Simulation summary

Crystal  Space group  System  Method  Remark  Result
gas-phase reaction Al(CH3CH(CH2)CH3)2(hfac) → Al(CH3CH(CH2)CH3)(hfac)(CH3) + CH3CHCH2  -  hfac: hexafluoroacetylacetonate  transition-state theory on PBE0-D3(BJ) with Lindemann falloff  the same calculation in ωB97M-V missed its lab check on main-group rates  log10(k/s⁻¹) at 300 °C and 100 Pa N2 -7.0
NbSi2  No. 180  interstitial N (N(i))  LAK + defect scattering theory  not checked against measurements  orientationally averaged specific residual resistivity (dilute limit) 49.5 μΩ cm per at.%
Pb2ZrTiO6  No. 160  Sb on the Pb site (SbPb), lattice site of multiplicity 3 and Wyckoff letter a, bonded to 9 O, bond lengths averaging 2.77 Å  DD-RSH-CAM  this charge state isn't settled  nearest-neighbour Sb–O distance, charge state -1 2.08 angstrom; displacement of Sb from the lattice site in charge state -1 0.25 angstrom
wurtzite-type GaN with gadolinium substituted on 8.33% of the cation sites  -  single-domain (0001) epitaxial film, +1% biaxial strain, alloy modeled by one Ga44Gd4N48 SQS  r²SCAN+rVV10  -  clamped-ion piezoelectric constant e33 -0.84 C m⁻²; relaxed-ion minus clamped-ion piezoelectric constant e33 2.04 C m⁻²; clamped-ion C33 410 GPa
trigonal YOF  -  C on the F site (CF)  DD-RSH-CAM  -  nearest-neighbour C–Y distance, charge state -1 2.40 angstrom; displacement of C from the lattice site in charge state -1 0.01 angstrom; nearest-neighbour C–Y distance, charge state -2 2.27 angstrom; displacement of C from the lattice site in charge state -2 0.02 angstrom; nearest-neighbour C–Y distance, charge state -3 2.21 angstrom; displacement of C from the lattice site in charge state -3 0.03 angstrom
In-Ga-Zn oxide (amorphous, 1:3:2 metal atomic ratio)  -  Ga atom (bonded to 4 O; to 6 O without the defect; 2.21 Å from the defect) at an O vacancy holding one H (charge -1; as H on metal; the missing O was bonded to 2 In, 1 Ga and 1 Zn; nearest metals In at 2.0 Å, In at 2.2 Å, Ga at 2.2 Å, Zn at 2.3 Å and Ga at 3.5 Å)  HSE06 on r²SCAN geometries  such values missed their lab check; a learned potential made the glass; metals trap two of the electrons, and in HSE06 such forms are almost never as stable as charge +1  ⁷¹Ga C_Q 32.1 MHz
solid C2H4Cl6Ge2 (SMILES [Cl][Ge]([Cl])([Cl])[CH2][CH2][Ge]([Cl])([Cl])[Cl])  -  molecular crystal, space group P21/c, 2 formula units per primitive cell, hypothetical packing copied from the Si analogue  PBE0-D4//rev-vdW-DF2  the same calculation in rev-vdW-DF2 missed its lab check on differences between like compounds  E_sub (no ZPE or thermal corrections) 92.6 kJ/mol; sublimation enthalpy ΔH_sub at 298 K 88.1 kJ/mol; ΔE_disp (D4 part of the static sublimation energy) 103.1 kJ/mol
an O vacancy in amorphous In-Ga-Zn oxide (In:Ga:Zn = 3:1:1)  -  168-atom sample no. 1, Fermi level at the conduction band minimum, against ½O2  HSE06 hybrid DFT  a learned potential made the glass; not checked against measurements  combined formation (lowest) and long-range migration energy, E_f + E_b, in the +2 charge state 3.19 eV
amorphous In-Ga-Zn oxide (In:Ga:Zn = 2:1:3)  -  O atom (neighbours In at 2.05 Å (which has 3 O), In at 2.14 Å (5 O), In at 2.18 Å (6 O); 3.24 Å from the defect) at an O vacancy (charge +1; the missing O was bonded to 2 In and 2 Zn; nearest metals In at 1.9 Å, Zn at 2.1 Å, In at 2.4 Å, Zn at 2.5 Å and Zn at 3.5 Å)  r2SCAN meta-GGA  a learned potential made the glass; this form is never the stable one in HSE06  spin-up minus spin-down s-electron count in the atomic PAW sphere 0.004 electrons; l = 1 projected spin population in the atom's PAW augmentation sphere 0.056 electrons
a-In-Ga-O (cation ratio In:Ga = 1:1)  -  Ga atom (neighbours O at 1.84, 1.84 and 1.89 Å; H at 1.66 Å; nearest metal Ga at 3.12 Å; 1.66 Å from the defect) at an O vacancy holding one H (charge -1; as H on metal; the missing O was bonded to 1 In and 2 Ga; nearest metals Ga at 1.9 Å, Ga at 2.1 Å, In at 2.2 Å, In at 3.5 Å and Ga at 3.7 Å)  r2SCAN meta-GGA  not checked against measurements; a learned potential made the glass; metals trap two of the electrons, and in HSE06 such forms are almost never as stable as charge +1; without the cell's charged background, about 0.2 eV higher per unit of positive charge; with the core hole its sign may differ  initial-state Ga 1s core-level binding energy shift relative to the Ga average in the defect-free film 0.33 eV; initial-state chemical shift of the Ga 1s XPS binding energy from the same atom's defect-free value 0.30 eV
amorphous HfO2 with 6.7×10¹⁴ OH/cm²  -  reaction O-H* + Hf(OtBu)4 → O-Hf(OtBu)3* + tBuOH (Hf(OtBu)4 = tetrakis(tert-butoxo)hafnium) at a full inhibitor layer of (dimethylamino)trimethylsilane (bound by SiMe3(NMe2) + H* → SiC3H9* + C2H7N; 2.5 per nm²), less one molecule per cell,, 1.19 nm² periodic slab, gas held at 10 Pa  transition-state theory on rev-vdW-DF2//r²SCAN+rVV10  not checked against measurements; one patch of a glass that a learned potential made; with estimated vibrations  log10 of the rate constant of the reverse reaction in s⁻¹ at 250 °C 12.3; log10 of the fraction of impinging molecules that react at 250 °C -16.4
Ru(0001) (clean surface)  -  tetrakis(dimethylamido)hafnium adsorbed on a full inhibitor layer of benzenethiol (bound by PhSH → C6H5* + S* + ½ H2; 1.9 per nm²), less one molecule per cell,, 1.57 nm² periodic slab, gas held at 10 Pa  transition-state theory on rev-vdW-DF2//r²SCAN+rVV10  not checked against measurements; with estimated vibrations  log₁₀ of the equilibrium fractional surface coverage of the undissociated molecule at 250 °C, reactions excluded -5.9
GaCl2⁻ formation from gaseous GaCl2(AsH3) by electron-induced dipolar dissociation with loss of AsH3⁺  -  -  ωB97M-V//ωB97X-D3(BJ)  not checked against measurements  thermochemical threshold at 0 K 6.92 eV
clean (10-10) face of GaN  -  reaction B(C2H5)3(g) → B(C2H5)2* + C2H5* (dissociative adsorption; B(C2H5)2 goes to the N atom and C2H5 to the Ga atom) at two bonded surface atoms (bare Ga and bare N), periodic surface cell, 1.32 nm²  HSE06-D3(BJ)//r²SCAN+rVV10  not checked against measurements  adsorption energy of the reactant before it reacts (negative values mean binding) -1.78 eV; reaction energy ΔE, separated reactants → product -2.90 eV
Si/Ti-terminated (131) surface of C54-type TiSi2 containing one N-on-Ti point defect 2.8 Å deep  -  off-site relaxation of N, indices for a cell with a < b < c  rev-vdW-DF2  this method missed its lab check on pure metals  substitutional impurity formation energy (μ_N set by gaseous NH3 minus 3/2 H2, μ_Ti by bulk solid Ti) 3.82 eV; solute segregation energy (zero at the corresponding site 4.6 Å deep, negative where this site is more stable) -0.40 eV
isolated neutral Ca–Rb diatomic system  -  lowest electronic state located, positive if the negative end points away from Rb  scalar-relativistic r²SCAN  -  dipole at 0.6 Å internuclear separation 1.19 D; dipole at 0.7 Å internuclear separation 1.47 D; dipole at 0.8 Å internuclear separation 0.61 D; dipole at 0.9 Å internuclear separation 0.85 D; dipole at 1 Å internuclear separation 0.89 D; dipole at 1.1 Å internuclear separation 0.49 D
second intermediate formed during Si–N scission of Si(NHSiH3)2F-NHSiH3 (Si3N4 cluster model) by aqueous NH3  -  3 further explicit waters, etchant at 1 mol/L, associative path; at this point: adduct  ωB97M-V/SMD//B3LYP-D4  -  Si-N Wiberg bond order (bond to the leaving group) 0.41; intrinsic atomic orbital (IAO) charge on the Si center 1.78 e; net atomic charge of the leaving N from IAO population analysis -0.94 e; bond order (Wiberg) of the new Si–O linkage 0.69
Ga-alloyed Cu(111), with a top-layer Ga fraction of 0.25  -  -  r²SCAN+rVV10  the added element's arrangement is assumed  ε_d − E_F of surface-layer Cu -2.80 eV
wurtzite Al0.75Sc0.25N with Zn on 12.5% of the cation sites and compensating vacancies on 4.17% of the N sites  -  stress-free, one quasi-random Al30Sc12Zn6N46 cell, uniform polarization reversal through the layered hexagonal structure  DFT-LDA  -  spontaneous polarization P_s (half the switched charge along c) 100.8 μC cm⁻²
polar orthorhombic (Pca21) Hf0.5Zr0.5O2 with Nb on 6.25% of the cation sites and N on 3.12% of the anion sites  -  stress-free, one quasi-random Hf15Zr15Nb2O62N2 cell  r²SCAN+rVV10  -  theoretical density 8.155 g/cm3; effective frequency of the polar phonons 308 cm⁻¹
gaseous Ni(EtCp)H⁻  -  doublet, anion of: (ethylcyclopentadienyl)hydridonickel  ωB97X-D3(BJ)  -  Ni partial atomic charge (Hirshfeld) -0.14 e; Hirshfeld group charge of the ethyl-substituted Cp ligand -0.61 e; Hirshfeld charge on the terminal H atom bonded to the central Ni -0.25 e; unpaired spin population on nickel from Hirshfeld analysis 0.96; Hirshfeld spin population on the ethylcyclopentadienyl ligand 0.04; Hirshfeld atomic spin population of the lone hydrogen atom on the central nickel 0.00
gaseous CoCl2(AsH3)  -  name: (arsine)dichlorocobalt  ωB97X-D3(BJ)  -  center-to-ligand Co-Cl separation 2.145 angstrom; Co–As distance 2.495 angstrom; smallest ∠(As–Co–Cl) 99 deg; largest ∠As–Co–Cl 105 deg; angle Cl-Co-Cl 156 deg
amorphous SiO2 with 4.1 OH per nm²  -  reaction [C2H3O2]* + Ti(NMe2)4 → NMe2* + [C2H3O2]Ti(NMe2)3 (Ti(NMe2)4 = tetrakis(dimethylamido)titanium) at a full inhibitor layer of acetic acid (bound by AcOH + OH* → C2H3O2* + H2O; 3.4 per nm²), less one molecule per cell,, 1.45 nm² cell  optB88-vdW//r²SCAN+rVV10  not checked against measurements; one patch of a glass that a learned potential made; the slab has a lower form  energy of the adsorbed products relative to the separated reactants -1.59 eV
SiH4 on the Si(100)-(2×1):Cl surface, one Cl on every dimer atom  -  associative (non-dissociative) adsorption at 0.85 nm⁻²  r²SCAN+rVV10  not checked against measurements  E_ads (negative for stable adsorption) -0.13 eV
gaseous AlI  -  name: aluminium monoiodide  CCSD(T)//ωB97X-D3(BJ)  not checked against measurements  vertical electron affinity (VEA) 0.32 eV; adiabatic EA 0.49 eV; anion VDE 0.53 eV
amorphous Ga-Zn oxide (Ga:Zn = 5:1)  -  Ga atom (neighbours O at 1.86, 1.87 and 1.88 Å; H at 1.55 Å; nearest metal Ga at 2.81 Å; 1.55 Å from the defect) at an O vacancy holding one H (charge +1; as H on metal; the missing O was bonded to 3 Ga; nearest metals Ga at 2.0 Å, Ga at 2.4 Å, Ga at 2.5 Å, Ga at 3.1 Å and Zn at 3.5 Å)  HSE06 ΔSCF on r²SCAN geometries  not checked against measurements; a learned potential made the glass; without the cell's charged background, about 0.2 eV higher per unit of positive charge  Ga 2p XPS binding energy shift vs. the mean over Ga atoms in the defect-free film -0.17 eV
outward diffusion of O at the Al-terminated γ-TiAl(110) surface  -  indices of the four-atom cell, 1.5 O atoms/nm², from its most stable site 2.15 to 5 Å deep to that up to 2.15 Å deep  r²SCAN+rVV10 + harmonic transition-state theory on rescaled rev-vdW-DF2 geometries and vibrations  not checked against measurements; the slab may have a lower magnetic state  log₁₀ rate constant (s⁻¹) at 200 °C -0.6; log₁₀ rate constant (s⁻¹) at 300 °C 1.8; log₁₀ rate constant (s⁻¹) at 400 °C 3.5
heavily doped GaAs (F-43m) with 1.56% substitution of Ga by Si ([Si] = 3.4×10²⁰ cm⁻³)  -  periodic charge-neutral doping, pristine r2SCAN lattice constants, SOC not included  LAK on r²SCAN geometries  the same calculation in HSE06 missed its lab check; the sampled k-points may miss some valleys  Fermi level relative to the valence band maximum 1.868 eV; upward shift of the absorption onset energy 0.497 eV; electron optical effective mass 0.192 mₑ; plasma energy E_p without background dielectric screening 1.57 eV
bare alpha-Al2O3 (0001)  -  intact adsorbed aniline, surface coverage 0.73 nm⁻²  r²SCAN on r²SCAN+rVV10 geometries  -  change in the vacuum energy level from the adsorbate-free to the adsorbate-covered surface -0.88 eV
polar o-Hf0.5Zr0.5O2 with 6.25% of the cations replaced by Ca and 3.12% of the O sites left vacant as compensation  -  (001) film, 0% biaxial strain, Hf15Zr15Ca2O62 SQS cell, single domain, axis 1 = long axis, axis 3 ∥ P (fluorite reference)  r²SCAN+rVV10  not checked against measurements  piezoelectric constant e33 -1.20 C m⁻²; piezoelectric constant e31 -0.91 C m⁻²; piezoelectric constant e32 -1.56 C m⁻²; piezoelectric constant e15 -0.14 C m⁻²; piezoelectric constant e24 0.60 C m⁻²
relaxed-Si0.75Ge0.25(001)/SiO2 heterostructure  -  mean line of the regular O atoms inside the amorphous SiO2 in a stack  PBEsol ΔSCF on HSE06 geometries  one small model of the interface; the alloy is an ordered stand-in  O 1s XPS binding energy from the valence-band edge of Si0.75Ge0.25, calibrated with one measured peak 533.11 eV
In-Ga-Zn oxide (amorphous, 4:1:1 metal atomic ratio)  -  Zn atom (bonded to 4 O; 3.97 Å from the defect) at an O vacancy (charge +2; the missing O was bonded to 1 In, 1 Ga and 2 Zn; nearest metals In at 2.3 Å, Zn at 2.4 Å, Zn at 2.5 Å, Ga at 3.1 Å and Zn at 3.2 Å)  LAK on r²SCAN geometries  such values missed their lab check; a learned potential made the glass; includes a lasting rearrangement of the glass  electric quadrupole interaction constant C_Q(⁶⁷Zn) 15.0 MHz